First-principles data

Within vdW-DF3-opt1, CdPbSe₂ [P3m1] is found to have a computed direct band gap of 0.883 eV.